DFT results

CrNi (P4/mmm, tetragonal) by DFT (PBEsol) → density of states within about 0.4 eV of the Fermi level 1.131 states/eV per atom, largest spin moment on one atom 0.928 μB, magnetocrystalline anisotropy (positive for an easy axis) 0.011 meV/atom, magnetocrystalline anisotropy per volume (positive for an easy axis) 0.169 MJ/m³, orbital moment of the most magnetic element -0.005 μB
GeNi2SbZr2 (I-42d, tetragonal) by HSE06 hybrid DFT → density of states within about 0.4 eV of the Fermi level 0.301 states/eV per atom
Ba2SrY3Ag3Ga3 (Imm2) by DFT (PBEsol) → density of states within about 0.4 eV of the Fermi level 0.705 states/eV per atom
As2In6N3Sb (Cm, monoclinic) by optB88-vdW → density of states within about 0.4 eV of the Fermi level 0.104 states/eV per atom
AlAu2CuTe4 (Aem2, orthorhombic) by HSE03 → density of states within about 0.4 eV of the Fermi level 0.482 states/eV per atom
HfPd12TiV2 (I4/mmm, tetragonal) by r2SCAN meta-GGA → density of states within about 0.4 eV of the Fermi level 0.479 states/eV per atom, largest spin moment on one atom 1.706 μB
Co2Ni3PtGe6 (Pm) by DFT (PBEsol) → density of states within about 0.4 eV of the Fermi level 0.351 states/eV per atom
NbS2 (P63/mmc, hexagonal) by optB88-vdW → density of states within about 0.4 eV of the Fermi level 0.609 states/eV per atom
Pt2Se5Te3Zr2 (P3m1, trigonal), +2.4% biaxial strain in the (0001) plane by DFT-LDA → density of states within about 0.4 eV of the Fermi level 0.374 states/eV per atom
As8Te3 (R-3m), -1.5% biaxial strain in the (0001) plane by r2SCAN+D3(BJ) → density of states within about 0.4 eV of the Fermi level 0.190 states/eV per atom, energy relative to the unstrained cell 3.686 meV/atom, mean in-plane stress, positive in tension -1.567 GPa
Ag2Cu5 (C2/c, monoclinic) by r2SCAN meta-GGA → density of states within about 0.4 eV of the Fermi level 0.290 states/eV per atom
Sc4SiPS2 (Cccm) by BEEF-vdW → density of states within about 0.4 eV of the Fermi level 0.268 states/eV per atom
AgAu5Sb4Sn4 (P-1, triclinic), at 1 GPa by r2SCAN meta-GGA → density of states within about 0.4 eV of the Fermi level 0.384 states/eV per atom
HfTa2W8 (C2/m, monoclinic) by HSEsol → density of states within about 0.4 eV of the Fermi level 0.414 states/eV per atom
AgAl5 (Pmma, orthorhombic) by r2SCAN+SOC → density of states within about 0.4 eV of the Fermi level 0.340 states/eV per atom
La4PtSeS2 (P2/m) by r2SCAN meta-GGA → density of states within about 0.4 eV of the Fermi level 0.654 states/eV per atom
Nb7Ta4 (P-1, triclinic) by r2SCAN meta-GGA → density of states within about 0.4 eV of the Fermi level 1.357 states/eV per atom
Sr3In2O4Te2 (R-3m), at 4.5 GPa by HSE12 → density of states within about 0.4 eV of the Fermi level 0.221 states/eV per atom
Ir2RhSe8 (P-1, triclinic) by HSE06 hybrid DFT → density of states within about 0.4 eV of the Fermi level 0.298 states/eV per atom
Ge2HfPt4Si2Zr2 (Immm, orthorhombic) by HSE06 hybrid DFT → density of states within about 0.4 eV of the Fermi level 0.190 states/eV per atom
Cr3Te4 (R-3, rhombohedral), on the lattice of Mo3Te4 by HISS → density of states within about 0.4 eV of the Fermi level 0.263 states/eV per atom
CoMnNi2Pt2 (P2, monoclinic) by r2SCAN meta-GGA → density of states within about 0.4 eV of the Fermi level 1.030 states/eV per atom, largest spin moment on one atom 3.702 μB
Al9NiRu2Ti4 (P4mm, tetragonal), +1% uniaxial strain along [001] by DFT-LDA → density of states within about 0.4 eV of the Fermi level 0.708 states/eV per atom
Ta3WAs4 (P-1) by DFT (PBEsol) → density of states within about 0.4 eV of the Fermi level 0.417 states/eV per atom, energy relative to the Cc order 1.401 meV/atom
orthorhombic CaVO3 (Pnma), at 8 GPa by DFT (PBEsol) → density of states within about 0.4 eV of the Fermi level 0.349 states/eV per atom, spin polarisation near the Fermi level 10.41 %, largest spin moment on one atom 0.159 μB
Nb3O9Pb2Sn (Cmmm, orthorhombic), +1.12% shear strain between [100] and [001] by r2SCAN-L → density of states within about 0.4 eV of the Fermi level 0.380 states/eV per atom
MgNi2O5 (Cmcm, orthorhombic), no spin by GAM → density of states within about 0.4 eV of the Fermi level 0.785 states/eV per atom
Co2Nb3Rh (Cm, monoclinic) by LDA (VWN) → density of states within about 0.4 eV of the Fermi level 1.086 states/eV per atom
MnPtRhTa (I-4m2, tetragonal) by DFT-LDA → density of states within about 0.4 eV of the Fermi level 0.774 states/eV per atom, largest spin moment on one atom 2.355 μB
O4VW (Pmc21, orthorhombic), on the lattice of TiVO4 by r2SCAN+rVV10 → density of states within about 0.4 eV of the Fermi level 0.287 states/eV per atom, spin polarisation near the Fermi level 30.71 %, largest spin moment on one atom 1.508 μB
WRe2S2Se2Te2 (P3m1) by r2SCAN meta-GGA → density of states within about 0.4 eV of the Fermi level 0.519 states/eV per atom
AlHfPd6 (P4/mmm, tetragonal) by DFT (PBEsol) → density of states within about 0.4 eV of the Fermi level 0.497 states/eV per atom